First-principles data

[DFT (LDA)] ordered Bi2Te0.25Se0.75 in P3m1, No. 156, Sn incorporated on the Bi sublattice (Sn_{Bi}) (site 6 of 8), 1 of 32 replaced (remark: doubtful: it includes the strain energy of another functional's geometry): substitution energy = 0.39 eV